Calculated properties

[r²SCAN+rVV10 with HSE06 band edges] P42/mnm SnO2(100) on Pn-3m SiC2N4(100), fit 4: VBO (SnO2 − SiC2N4) = -1.12 eV, CBO (SnO2 − SiC2N4) = -3.83 eV
[r²SCAN+rVV10 with HSE06 band edges] P63mc BeO(11-20) on F-43m YPtSb(110): VBO (BeO − YPtSb) = -5.22 eV, CBO (BeO − YPtSb) = 3.73 eV
[r²SCAN+rVV10 with HSE06 band edges] trigonal lanthanum oxide (0001) covered by cubic carbon(111): VBO (C − La2O3) = 2.53 eV, CBO (C − La2O3) = 2.56 eV
[r²SCAN+rVV10 with HSE06 band edges] copper gallium diselenide (101) covered by AgScO2(0001): VBO (AgScO2 − CuGaSe2) = -0.408 eV, CBO (AgScO2 − CuGaSe2) = 1.75 eV
[r²SCAN+rVV10 with HSE06 band edges] antimony telluride (0001) covered by BaMg2Sb2(0001): VBO (BaMg2Sb2 − Sb2Te3) = 0.326 eV, CBO (BaMg2Sb2 − Sb2Te3) = 1.28 eV
[r²SCAN+rVV10 with HSE06 band edges] Fm-3m HfO2(110) on Pnma YAlO3(100): VBO (HfO2 − YAlO3) = 1.45 eV, CBO (HfO2 − YAlO3) = -0.478 eV
[r²SCAN+rVV10 with HSE06 band edges] platinum tetrafluoride (110) covered by neodymium oxide (01-11) (remark: 4f levels left out): VBO (Nd2O3 − PtF4) = 1.44 eV, CBO (Nd2O3 − PtF4) = 3.41 eV
[r²SCAN+rVV10 with HSE06 band edges] silicon(111) covered by Y3TaO7(110): VBO (Y3TaO7 − Si) = -3.70 eV, CBO (Y3TaO7 − Si) = 0.246 eV
[r²SCAN+rVV10 with HSE06 band edges] cubic carbon(100) covered by potassium peroxide (110): VBO (KO − C) = -0.547 eV, CBO (KO − C) = -1.61 eV
[r²SCAN+rVV10 with HSE06 band edges] indium vanadate (010) covered by hexagonal molybdenum disulfide (0001): VBO (MoS2 − InVO4) = 3.72 eV, CBO (MoS2 − InVO4) = 0.516 eV
[r²SCAN+rVV10 with HSE06 band edges] trigonal silica(10-10) covered by tin monosulfide (100): VBO (SnS − SiO2) = 3.61 eV, CBO (SnS − SiO2) = -3.03 eV
[r²SCAN+rVV10 with HSE06 band edges] Pa-3 MgSe2(110) on Pm-3m SrTiO3(110), fit 2: VBO (MgSe2 − SrTiO3) = 2.15 eV, CBO (MgSe2 − SrTiO3) = 1.48 eV